Relaxed structures from a DFT study of Ru on Sn's site in SnO2 (P42/mnm)

They can include metastable forms, forms that only their symmetry keeps from distorting, and reference structures, such as a clean host or a free molecule. Many lattices were held, and may come from another functional. Learned potentials proposed many of the starting structures, and made any amorphous part.

A supercell with the defect (80 O, 1 Ru and 39 Sn atoms, net moment 2 μB), relaxed in HSE06:
120
Lattice="9.5191 -4.7596 -6.4013 -4.7596 -9.5191 6.4013 -9.5191 4.7596 -6.4013" pbc="T T T"
O 0.897 -0.898 -11.245
O 1.442 -3.29 -9.607
O -1.458 -1.456 -9.596
Sn 0 0 -9.615
O -3.285 1.449 -9.605
O -3.84 -5.689 -7.998
O -0.933 -3.846 -7.998
O 3.832 -3.837 -8.005
Sn -2.387 -2.378 -8
Sn 2.371 -2.38 -8.002
O -3.845 -0.918 -7.998
O 0.918 -0.921 -8.005
O -5.687 0.933 -8.006
O -3.355 -8.117 -6.401
O -1.48 -6.246 -6.401
O 3.302 -6.217 -6.401
Sn -4.763 -4.76 -6.401
Sn -0.012 -4.769 -6.401
Sn 4.757 -4.754 -6.401
O -3.306 -3.303 -6.401
O 1.449 -3.305 -6.401
O 6.21 -3.296 -6.401
O -6.223 -1.453 -6.401
O -1.461 -1.459 -6.402
Sn -4.769 0.014 -6.401
Sn 0 0 -6.402
O -8.056 1.449 -6.401
O -3.299 1.462 -6.401
O -5.656 -8.622 -4.844
O -0.929 -8.607 -4.803
O 3.844 -8.595 -4.803
Sn -7.121 -7.156 -4.808
Sn -2.398 -7.162 -4.801
Sn 2.38 -7.139 -4.801
Sn 7.157 -7.117 -4.8
O -3.84 -5.69 -4.805
O 0.916 -5.683 -4.803
O 5.688 -5.672 -4.803
O -5.677 -3.835 -4.798
O -0.933 -3.845 -4.805
O 3.833 -3.837 -4.798
Sn -7.139 -2.38 -4.8
Sn -2.387 -2.378 -4.803
Sn 2.371 -2.38 -4.801
O -8.602 -0.924 -4.798
O -3.844 -0.918 -4.804
O 0.918 -0.921 -4.798
O -5.687 0.933 -4.797
Sn -7.157 2.396 -4.808
O -1.474 -10.969 -3.204
Sn 0.001 -9.525 -3.198
Sn 4.767 -9.518 -3.202
O -3.301 -8.063 -3.194
O 1.459 -8.063 -3.202
O 6.221 -8.056 -3.206
O -6.201 -6.229 -3.205
O -1.462 -6.223 -3.206
O 3.301 -6.216 -3.202
Sn -9.518 -4.765 -3.203
Sn -4.752 -4.759 -3.2
Sn -0.008 -4.761 -3.202
Sn 4.759 -4.754 -3.199
O -8.06 -3.304 -3.199
O -3.298 -3.296 -3.196
O 1.441 -3.29 -3.196
O -10.981 -1.463 -3.196
O -6.219 -1.456 -3.199
O -1.458 -1.456 -3.207
Sn -9.527 -0.001 -3.2
Sn -4.761 0.006 -3.203
Sn 0 0 -3.188
O -3.285 1.449 -3.197
Sn 2.397 -11.915 -1.593
O 0.927 -10.452 -1.604
O -5.678 -8.598 -1.604
O -0.915 -8.601 -1.597
O 3.843 -8.595 -1.604
Sn -7.131 -7.139 -1.601
Sn -2.372 -7.141 -1.599
Sn 2.38 -7.139 -1.601
O -8.592 -5.682 -1.603
O -3.826 -5.673 -1.597
O 0.917 -5.684 -1.604
O -10.448 -3.847 -1.598
O -5.675 -3.836 -1.598
O -0.92 -3.829 -1.597
Sn -11.916 -2.402 -1.601
Sn -7.139 -2.38 -1.6
Sn -2.362 -2.358 -1.601
Sn 2.362 -2.364 -1.593
O -8.604 -0.924 -1.598
O -3.831 -0.912 -1.598
O 0.896 -0.898 -1.558
O -1.461 -10.981 0
O 3.296 -10.968 0
Sn 0.01 -9.533 0
O -3.298 -8.06 0
O 1.463 -8.066 0
O -10.969 -6.223 0
O -6.209 -6.214 0
O -1.453 -6.216 0
Sn -9.516 -4.765 0
Sn -4.747 -4.75 0
Sn 0.003 -4.759 0
O -8.061 -3.302 0
O -3.279 -3.272 0
O -1.404 -1.402 0
Ru 0 -0.001 0
O 0.927 -10.453 1.605
O -5.678 -8.598 1.603
O -0.915 -8.601 1.597
Sn -7.131 -7.139 1.601
Sn -2.372 -7.141 1.599
O -8.592 -5.682 1.604
O -3.826 -5.673 1.597
O -0.92 -3.829 1.597
O -1.475 -10.968 3.204
O -3.301 -8.062 3.195
O -6.2 -6.23 3.206
O -5.656 -8.622 4.844
